Relaxed structures from a DFT study of interstitial C near the interface of SiO2 on 4H-SiC(11-20)

They can include metastable forms and reference structures, such as a clean host or a free molecule. Learned potentials proposed many of the starting structures, and made any amorphous part.

A periodic cell (C161H8O114Si212), relaxed in HSE06:
495
Lattice="10.6618 10.0772 0 -10.6618 10.0772 0 0.455 0.5969 26.1351" pbc="T T T"
C -2.558 12.194 0.546
C -4.246 9.521 0.621
C 6.41 9.522 0.642
Si -7.862 10.227 0.638
Si 2.801 10.229 0.634
C -7.835 12.152 0.6
C 2.827 12.154 0.596
C 8.1 12.195 0.555
Si 4.571 5.187 0.742
C -6.112 7.079 0.669
C 4.548 7.075 0.671
Si -4.32 7.622 0.676
Si 6.34 7.62 0.683
Si -2.545 10.289 0.732
Si 4.572 15.269 0.742
Si 1.024 2.633 0.786
C 0.934 4.529 0.797
C -4.327 4.599 0.842
Si -0.74 5.352 0.807
C -0.612 7.222 0.754
C -9.581 9.512 0.78
C 1.079 9.514 0.762
Si 8.11 10.294 0.758
Si 1.024 12.713 0.778
Si -4.331 12.803 0.789
Si 6.328 12.808 0.792
C 0.935 14.609 0.801
C -4.327 14.672 0.848
Si -0.739 15.43 0.827
C -0.601 17.294 0.817
Si 1.174 7.67 0.904
Si 1.184 17.746 0.927
Si 0.127 0.17 2.247
Si -1.642 2.73 2.158
C -3.39 7.109 2.233
C 7.272 7.107 2.24
Si -1.614 7.772 2.245
C -6.986 9.615 2.208
C 3.672 9.615 2.207
C -1.647 9.658 2.242
Si -5.213 10.224 2.171
Si 0.127 10.247 2.234
Si 5.445 10.224 2.183
Si -6.965 12.742 2.198
Si 3.697 12.743 2.197
Si -1.641 12.804 2.155
C 0.118 2.054 2.277
C 3.683 4.549 2.256
C -1.634 4.621 2.287
Si -3.411 5.226 2.327
Si 1.911 5.16 2.303
Si -6.937 7.712 2.263
Si 3.718 7.712 2.26
C 9.014 9.659 2.261
C -5.201 12.111 2.272
C 0.12 12.131 2.27
C 5.459 12.112 2.274
C 3.686 14.627 2.257
C -1.636 14.693 2.298
Si 1.914 15.237 2.307
Si -3.411 15.3 2.333
Si -1.615 17.848 2.28
C 1.984 7.03 2.385
C 1.994 17.105 2.4
C -4.304 9.615 3.732
C 6.356 9.615 3.741
C -7.869 12.134 3.749
C 2.792 12.135 3.748
C -2.529 12.163 3.731
C 8.131 12.166 3.735
Si 1.012 2.679 3.805
C -4.312 4.571 3.826
C 1.017 4.56 3.83
Si -0.75 5.213 3.819
Si 4.578 5.198 3.793
C -6.044 7.098 3.785
C -0.744 7.114 3.792
C 4.613 7.098 3.783
Si -4.279 7.732 3.774
Si 1.037 7.719 3.832
Si 6.378 7.731 3.779
C -9.633 9.607 3.78
C 1.027 9.608 3.771
Si -7.861 10.242 3.758
Si 2.799 10.243 3.756
Si -2.535 10.271 3.769
Si 8.125 10.274 3.781
Si -4.311 12.757 3.793
Si 1.012 12.755 3.802
Si 6.35 12.759 3.795
C -4.314 14.647 3.83
C 1.017 14.636 3.832
Si -0.75 15.288 3.828
Si 4.58 15.276 3.793
C -0.743 17.189 3.815
Si 1.039 17.795 3.842
Si 0.133 0.167 5.319
C 0.127 2.057 5.333
Si -1.645 2.693 5.301
C -1.642 4.58 5.339
C 3.687 4.572 5.325
Si -3.417 5.208 5.344
Si 1.915 5.202 5.346
C -3.404 7.103 5.316
C 7.256 7.103 5.319
Si -6.959 7.722 5.314
Si -1.635 7.733 5.322
Si 3.7 7.723 5.313
C -6.972 9.611 5.297
C -1.648 9.624 5.305
C 3.688 9.612 5.297
C 9.014 9.624 5.315
Si -5.198 10.243 5.289
Si 0.132 10.244 5.313
Si 5.462 10.244 5.294
C -5.2 12.135 5.322
C 0.127 12.134 5.331
C 5.461 12.136 5.323
Si -6.978 12.759 5.298
Si -1.646 12.768 5.3
Si 3.684 12.759 5.297
C 3.689 14.649 5.324
C -1.644 14.654 5.345
Si -3.418 15.284 5.347
Si 1.916 15.279 5.348
Si -1.637 17.81 5.336
C 1.924 7.097 5.354
C 1.927 17.174 5.36
C -6.072 7.099 6.844
C 4.588 7.099 6.843
Si -4.299 7.726 6.845
Si 6.36 7.727 6.848
C -4.309 9.614 6.832
C 6.351 9.615 6.836
Si -7.863 10.243 6.838
Si -2.534 10.249 6.842
Si 2.797 10.244 6.838
Si 8.126 10.25 6.849
C -7.868 12.137 6.835
C -2.537 12.142 6.84
C 2.794 12.138 6.835
C 8.125 12.143 6.842
Si 1.018 2.685 6.867
C -4.307 4.575 6.871
C 1.024 4.573 6.875
Si -0.749 5.209 6.866
Si 4.58 5.205 6.858
C -0.744 7.105 6.855
Si 1.031 7.726 6.871
C -9.64 9.615 6.855
C 1.021 9.615 6.851
Si -4.313 12.762 6.858
Si 1.017 12.762 6.865
Si 6.348 12.763 6.859
C 1.024 14.65 6.876
C -4.309 14.651 6.872
Si -0.75 15.286 6.87
Si 4.581 15.282 6.857
C -0.744 17.182 6.865
Si 1.032 17.803 6.876
C 0.125 2.064 8.406
Si -1.649 2.689 8.386
C -1.639 4.577 8.392
C 3.691 4.572 8.39
Si -3.413 5.208 8.397
Si 1.917 5.206 8.404
C -3.407 7.102 8.378
C 1.923 7.102 8.398
C 7.253 7.102 8.38
Si -6.963 7.723 8.374
Si -1.634 7.729 8.386
Si 3.697 7.724 8.374
C -6.976 9.611 8.373
C -1.647 9.617 8.378
C 3.685 9.612 8.375
C 9.015 9.618 8.383
Si -5.201 10.244 8.374
Si 0.129 10.248 8.389
Si 5.46 10.245 8.377
C -5.204 12.138 8.393
C 0.125 12.141 8.405
C 5.458 12.139 8.393
Si -6.981 12.761 8.374
Si -1.649 12.766 8.385
Si 3.681 12.761 8.374
C 3.691 14.65 8.39
C -1.64 14.654 8.395
Si -3.414 15.285 8.398
Si 1.918 15.283 8.405
C 1.924 17.178 8.4
Si -1.635 17.806 8.392
Si 0.129 20.326 8.392
Si 1.013 2.688 9.947
C -4.3 4.575 9.931
C 1.03 4.576 9.94
Si -0.743 5.208 9.919
Si 4.586 5.203 9.922
C -6.065 7.096 9.893
C -0.736 7.103 9.915
C 4.594 7.097 9.894
Si -4.293 7.726 9.909
Si 1.034 7.729 9.927
Si 6.367 7.727 9.91
C -9.648 9.621 9.928
C -4.314 9.616 9.911
C 1.014 9.621 9.926
C 6.346 9.617 9.914
Si -7.87 10.241 9.91
Si -2.539 10.247 9.912
Si 2.79 10.242 9.912
Si 8.122 10.247 9.916
C -7.875 12.134 9.898
C -2.543 12.141 9.92
C 2.786 12.134 9.899
C 8.118 12.141 9.921
Si -4.318 12.763 9.934
Si 1.013 12.766 9.947
Si 6.344 12.764 9.934
C -4.302 14.652 9.932
C 1.03 14.652 9.94
Si -0.744 15.286 9.921
Si 4.587 15.28 9.922
C -0.736 17.18 9.92
Si 1.035 17.806 9.927
C -1.626 4.578 11.448
C -3.376 7.104 11.433
C 7.283 7.104 11.434
Si -6.954 7.711 11.418
Si -1.609 7.736 11.449
Si 3.705 7.713 11.418
C -6.981 9.601 11.442
C -1.654 9.622 11.444
C 3.678 9.603 11.447
C 9.008 9.622 11.449
Si -5.219 10.251 11.444
Si 5.442 10.252 11.447
Si -6.994 12.756 11.427
Si 3.668 12.757 11.428
C -1.627 14.656 11.45
C 1.934 17.18 11.448
C 0.11 2.08 11.505
Si -1.659 2.691 11.457
C 3.696 4.561 11.454
Si -3.402 5.207 11.459
Si 1.931 5.209 11.471
C 1.931 7.103 11.453
Si 0.12 10.259 11.466
C -5.218 12.143 11.473
C 5.443 12.143 11.474
C 0.109 12.157 11.506
Si -1.66 12.769 11.456
C 3.698 14.638 11.454
Si -3.404 15.284 11.459
Si 1.932 15.286 11.47
Si -1.609 17.812 11.454
Si 0.121 20.335 11.468
C -6.001 7.033 12.881
C 4.651 7.035 12.883
Si -4.272 7.74 12.941
Si 6.384 7.74 12.939
C -7.928 12.111 12.902
C 2.732 12.112 12.903
C -4.28 4.569 13.01
C 1.081 4.621 13.04
Si -0.71 5.232 12.958
Si 4.598 5.158 12.994
C -0.706 7.115 12.989
Si 1.073 7.746 12.999
C -4.354 9.63 12.973
C 0.998 9.621 12.998
C 6.305 9.63 12.976
Si -7.894 10.232 12.973
Si -2.577 10.229 12.973
Si 2.763 10.233 12.978
Si 8.085 10.227 12.979
C -2.579 12.125 12.985
C 8.084 12.124 12.987
Si -4.333 12.764 13.027
Si 6.33 12.763 13.027
C -4.284 14.647 13.008
C 1.082 14.698 13.039
Si 4.602 15.234 12.994
Si -0.71 15.309 12.96
C -0.704 17.191 12.994
Si 1.078 17.821 12.993
C 1.001 19.697 12.999
Si 1.017 2.722 13.053
Si 1.015 12.802 13.054
Si -1.681 2.733 14.43
Si -6.792 7.684 14.373
Si 3.852 7.685 14.372
Si -7.093 12.673 14.422
Si 3.57 12.673 14.422
Si -1.685 12.811 14.43
C -1.622 4.615 14.464
Si -3.374 5.304 14.485
C -3.397 7.164 14.489
C 2.073 7.21 14.516
C 7.26 7.161 14.484
Si -1.639 7.706 14.509
C -6.939 9.526 14.46
C 3.711 9.527 14.471
C -1.674 9.561 14.453
C 8.989 9.558 14.459
Si 0.035 10.22 14.498
Si 10.701 10.212 14.504
C -1.626 14.69 14.465
Si -3.378 15.379 14.483
C 2.089 17.283 14.495
Si -1.641 17.779 14.516
C 0.063 2.037 14.583
C 3.724 4.499 14.575
Si 1.994 5.33 14.583
Si -5.213 10.225 14.56
Si 5.441 10.222 14.56
C -5.306 12.122 14.553
C 0.059 12.118 14.584
C 5.357 12.119 14.551
C 3.728 14.575 14.575
Si 1.997 15.406 14.58
H -2.168 9.936 15.356
H 8.495 9.934 15.362
H -7.785 12.164 15.621
H 2.879 12.164 15.623
O -5.898 7.275 15.714
O 4.745 7.263 15.705
O -4.23 5.011 15.845
O 0.964 5.07 15.811
O -0.958 6.934 15.831
O -7.605 9.489 15.758
O -4.46 9.473 15.814
O 0.562 9.467 15.846
O 3.058 9.48 15.779
O 6.192 9.463 15.812
O -5.189 12.771 15.849
O 5.48 12.769 15.845
O -4.234 15.088 15.842
O 0.961 15.143 15.803
O -0.967 17 15.84
O 0.565 19.516 15.846
Si -0.641 5.329 15.892
Si 6.276 7.818 15.94
Si 1.784 8.411 15.946
Si -0.644 15.395 15.896
Si 1.804 18.476 15.918
O 0.341 2.45 15.964
Si -4.365 7.829 15.959
O -2.208 12.424 15.951
O 8.463 12.429 15.955
O 0.332 12.516 15.971
Si -5.675 14.358 15.973
Si 4.993 14.355 15.972
Si -0.965 2.835 16.918
Si -0.978 12.893 16.926
O -1.056 4.45 17.197
O -1.055 14.51 17.201
O 1.663 7.621 17.338
O 1.767 17.626 17.274
O 4.354 4.599 17.411
O -3.725 7.507 17.419
O 6.879 7.473 17.403
O 4.363 14.664 17.41
O -0.946 2.117 18.325
O -0.986 12.161 18.328
Si 1.729 7.794 18.938
Si -3.492 8.128 18.911
Si 7.122 8.117 18.872
O 8.582 8.829 18.881
Si 1.761 17.905 18.862
O -2.046 8.869 18.973
Si -6.131 14.353 18.974
Si 4.537 14.359 18.977
O 0.637 19.071 19.031
O 5.838 9.07 19.145
O 3.302 8.045 19.211
O -7.34 8.076 19.197
O -4.79 9.065 19.154
O 0.627 8.909 19.35
O -6.742 12.918 19.29
O 4.052 12.871 19.289
O -4.567 14.355 19.347
O 6.088 14.461 19.389
O -6.903 10.463 19.621
O 3.676 10.435 19.651
O 1.404 6.472 19.825
O 3.667 15.381 19.838
O 1.383 16.62 19.78
Si -0.781 19.297 19.783
Si -1.361 2.132 19.879
O 3.756 5.346 19.875
Si -6.24 9.043 19.859
Si 4.389 9.033 19.86
Si -1.349 12.196 19.897
Si -0.824 9.212 19.999
O -3.457 7.088 20.137
O 7.169 7.07 20.09
O -2.9 12.523 20.146
O 7.759 12.586 20.096
O 1.694 1.942 20.291
O 9.602 10.709 20.345
Si -7.37 11.823 20.263
Si 3.311 11.845 20.259
O 1.732 12.147 20.253
O -0.962 10.747 20.44
Si -3.796 13.76 20.638
Si 6.87 13.807 20.645
O -0.51 13.291 20.724
O -0.502 3.167 20.763
Si 2.47 5.7 20.778
Si 2.425 15.832 20.756
Si 0.99 2.964 21.324
O -2.922 4.888 21.337
Si 0.978 13.114 21.304
O -2.941 14.95 21.295
O 1.753 4.386 21.365
O -0.928 8.433 21.401
O 4.58 8.65 21.416
O -6.064 8.665 21.416
O 1.668 14.564 21.389
Si -3.493 16.439 21.538
C -0.447 18.641 21.515
Si -3.484 6.374 21.587
O -6.934 11.876 21.813
O 3.733 11.886 21.813
O -4.844 13.319 21.761
O 5.838 13.317 21.762
O 0.734 18.541 21.798
O 3.028 6.594 22.015
O 3.037 16.689 21.983
O -4.999 6.389 22.162
O 5.678 6.393 22.169
Si -6.261 7.383 22.38
Si 4.405 7.371 22.388
O -2.49 17.117 22.596
O -2.549 7.029 22.728
Si -5.655 12.294 22.683
Si 5.011 12.306 22.683
O 1.018 2.318 22.814
Si -1.668 8.374 22.827
O 1.017 12.436 22.783
Si -1.662 18.452 22.942
O -4.752 11.017 23.016
O 5.898 11.021 23.031
O -2.66 9.599 23.152
O 7.956 9.565 23.222
O -6.283 7.886 23.913
O 4.388 7.885 23.915
Si -3.461 10.752 23.949
O -0.529 8.29 23.98
Si 7.176 10.758 23.98
O -2.577 12.113 23.966
O 8.085 12.101 23.975
O -6.126 12.993 24.048
O 4.54 13.008 24.046
O -0.618 3.769 24.087
O -0.619 13.863 24.082
Si 0.862 3.137 24.193
Si 0.864 13.234 24.177
O -0.632 18.235 24.163
O 2.225 4.025 24.373
O 2.229 14.115 24.368
O -3.064 4.556 24.472
O -3.059 14.647 24.47
Si -2.012 3.303 24.788
Si -2.01 13.388 24.782
Si 3.642 3.666 25.144
Si 3.642 13.753 25.142
Si -6.712 8.343 25.39
Si 3.956 8.343 25.392
Si -0.359 8.979 25.423
O -4.176 10.475 25.405
O 6.471 10.498 25.438
Si -2.892 5.789 25.537
O -3.213 7.407 25.488
O 7.436 7.403 25.486
O -6.797 9.98 25.501
O 3.869 9.979 25.499
O -1.512 10.111 25.549
Si -0.375 19.043 25.511
O 4.322 5.089 25.559
O 0.966 9.952 25.556
O 9.151 10.119 25.584
O 0.772 12.535 25.64
O 4.321 15.174 25.56
Si -2.89 15.865 25.551
O 0.956 20.013 25.58
O 0.769 2.446 25.656
O -1.284 5.643 25.71
O 2.47 7.739 25.722
O -1.285 15.726 25.731
O 2.469 17.815 25.74
H -4.645 12.97 25.755
H 6.012 12.976 25.758
H 1.913 5.525 26.062
H 1.908 15.61 26.065
